DFT results

## aqueous-phase H2O2 oxidation of the Si(OH)3-SiH3 cluster model of Si at its Si-Si bond, stepwise oxidation, etchant concentration 1 mol/L, no extra explicit H2O
PBE0-D3(BJ)/SMD//B3LYP-D4 results
remark: this method missed its lab check; the change with temperature is unreliable
log10 of the Eyring rate constant per bond (s⁻¹) at 80 °C and 1 M etchant: -6.4

## HF/HCl-induced Si–O scission in Si(OH)2F-OSiH3 (a cluster mimicking SiO2) in aqueous medium, reactants plus 3 explicit H2O, preformed etchant complex conc. 1 M, associative mechanism
PBE0-D3(BJ)/SMD//B3LYP-D4 results
remark: this method missed its lab check; the change with temperature is unreliable
lg(k/s⁻¹) per bond from Eyring theory at 80 °C and c(preassociated etchant) = 1 mol/L: 4.0